DFT results

Within r²SCAN, Ga-1212 (Sr2PrCu2GaO7) is found to have a mean spins with what they induce (Cu) of 0.64 μB.
Sr2AgIn3 (Cm) was studied in r²SCAN, where its plasma frequency equals 3.40 eV, its rms Fermi velocity equals 4.96 ×10⁵ m/s, its resistivity times mean free path equals 24.0 ×10⁻¹⁶ Ω m², its lowest plasma frequency equals 2.79 eV, its highest plasma frequency equals 4.04 eV and its resistivity times mean free path along best axis equals 18.4 ×10⁻¹⁶ Ω m².
NaAg(NO3)2 (C2/c) was studied in r2SCAN shifted to the HSE06 gap, where its refractive index at long wavelengths equals 1.69, its electronic permittivity equals 2.87, its refractive index at 589 nm equals 1.73, its birefringence at long wavelengths equals 0.353, its birefringence at 589 nm equals 0.385 and its Abbe number equals 28.
Within r²SCAN, Y4CuPSe2 (No. 10) is found to have an energy of formation of -1.53 eV per atom.
Co5Ga3Sn2 (No. 63) was studied in r²SCAN, where its nearest neighbours (Co–Ga) equals 2.39 Å, its nearest neighbours (Co–Co) equals 2.54 Å and its nearest neighbours (Co–Sn) equals 2.56 Å.
Ru3Ga2Al (No. 65) was studied in r²SCAN, where its daylight through a 10 nm film equals 56 %, its width of hyperbolic range equals 0.00 eV and its mean interband ε2 from 800 to 2500 nm equals 9.5.
Within r²SCAN, Sc2MgHf2 (No. 164) is found to have a unscreened plasma energy of free electrons of 2.52 eV, a least unscreened plasma energy over polarisations of 0.76 eV, a lowest plasmon of 14.57 eV, a plasmonic quality −ε1/ε2 at 633 nm of 0.05, a sunlight absorbed by an opaque piece of 40 % and a daylight through a 10 nm film of 23 %.
MgCu2-type TbAl2 was studied in r²SCAN, where its shear modulus equals 65.3 GPa, its Young's modulus equals 156 GPa, its Poisson ratio equals 0.20, its density equals 5.84 g/cm³, its hydrostatic bulk modulus equals 86.2 GPa and its universal anisotropy index equals 0.10. In experiments on it, the density is 5.807 g/cm³ (X-ray density).
Sc3Ni2In (No. 123) was studied in r²SCAN, where its absorption of a small sphere in water (400 to 700 nm) equals 15 μm²/μm³ and its absorption of a small sphere in water (700 to 1350 nm) equals 9.9 μm²/μm³.
Sr2HTeF (No. 119) was studied in r2SCAN + spin-orbit coupling, where its valence spin splitting equals 10 meV and its conduction spin splitting equals 0.00 meV.
Within HSE, Cu2Cr3SbS8 (No. 166) is found to have a calculated band gap of 0.26 eV.
Within r2SCAN+U, BaFeF6 (No. 166) is found to have an interband ε2 (0.5 eV) of 0.09, an interband ε2 (0.75 eV) of 0.00, an interband ε2 (1 eV) of 0.00, an interband ε2 (1.25 eV) of 0.00, an interband ε2 (1.5 eV) of 0.11 and an interband ε2 (2 eV) of 0.93.
SrSb2O6 (No. 193) was studied in r²SCAN, where its calculated least direct gap with spin-orbit coupling equals 3.97 eV.
Within r²SCAN, La6Mg23 (No. 225) is found to have a volume of 26.7 Å³ per atom.
Within r2SCAN+U+rVV10, K3AgMn2Cl8 (No. 164) is found to have a calculated least direct gap of 3.33 eV.
Within r²SCAN, Heusler Fe2MnGe is found to have a log moment slope with log volume of 1.50 and a hydrostatic bulk modulus of 124 GPa.